Calculated properties

Task: estimate the r2SCAN with hybrid band edges result for the amorphous Si0.9Al0.1O1.67N0.19/InP heterojunction (remark: a learned potential made the glass; this method failed its lab check).
Answer: electron barrier 4.374 eV and hole barrier 2.39 eV

Q: What does r2SCAN+rVV10 give for InTe(111) on a RbNdSe2(0001) substrate (remark: this method failed a lab check: work of separation)?
A: The work of separation is 0.32 J/m².

Q: What does r2SCAN with HSE06's opening give for amorphous SiO2/largely crystalline HfO2 with a mixed oxide layer of 50% Dy and 50% Zr at 3.6×10¹⁴ cations/cm² (remark: a learned potential made the glass; this method failed its lab check; 4f levels left out)?
A: The calculated slab gap is 5.129 eV.

Q: What does HSE06 with spin–orbit coupling give for the ZnCdSe (50% Zn)–CdSTe (6.25% Te) heterointerface, (001) orientation, at the in-plane lattice constant of InP?
A: The electron barrier from the first layer into the second is -0.219 eV, the hole barrier from the first layer into the second is 0.257 eV, the calculated first layer's gap is 1.751 eV and the calculated second layer's gap is 1.790 eV.

Task: estimate the r2SCAN+rVV10 result for Cmcm LaRh(010) on Pm-3m KNiF3(100).
Answer: shortest distance across 2.71 Å and interface dipole -0.78 eV

Q: What does r2SCAN+rVV10 with HSE06 band edges give for Sr3GeO(010) contacted by Zn(0001) (remark: this method failed a lab check: a barrier's change between two metals on one substrate)?
A: The electron barrier is 0.81 eV and the hole barrier is -0.15 eV.

Task: estimate the DFT (r2SCAN) result for a HfRu contact to Cd2SeTe(001).
Answer: interface energy 0.50 J/m²

Task: estimate the r2SCAN with HSE06 band edges result for crystalline Zr3Nb on amorphous HfO2, interfacial oxygen 7 nm⁻² (remark: a learned potential made the glass; doubtful).
Answer: hole barrier 4.328 eV

Q: What does r2SCAN+rVV10 with HSE06 band edges give for ScAlN2(010) [wurtzite (10-10)] contacted by SrMg(110) (remark: this method failed a lab check: a barrier's change between two metals on one substrate)?
A: The electron barrier is 1.25 eV and the hole barrier is 2.96 eV.

Q: What does r2SCAN+rVV10 give for I-42m Ag2BaGeS4(001) on P2/c MgWO4(010)?
A: The work of separation is 0.49 J/m², the shortest distance across is 2.61 Å and the interface dipole is -0.15 eV.

Task: estimate the r2SCAN+rVV10 with HSE06 band edges result for WSe2(0001) contacted by TiSi2(111) (Fddd) (remark: this method failed a lab check: a barrier's change between two metals on one substrate).
Answer: electron barrier 0.73 eV and hole barrier 0.69 eV

Q: What does r2SCAN with HSE06 band edges give for a W contact to BAs(110) (remark: this method failed a lab check: a barrier's change between two contacts on one III–V crystal; this method failed a lab check: a barrier's change between two nitrides or other such compounds on Si or Ge)?
A: The electron barrier is 1.33 eV and the hole barrier is 0.43 eV.